{"formula": "isolated Mo adatom on Fe(100)", "xc": "RPBE", "distance to the nearest Fe atom (at the easiest hop's saddle) [Å]": 2.16, "height above the clean surface's outermost atom (at the easiest hop's saddle) [Å]": 1.04, "Bader charge (at the easiest hop's saddle) [e]": 0.13, "magnitude of its Hirshfeld spin moment (at the easiest hop's saddle) [μB]": 1.49}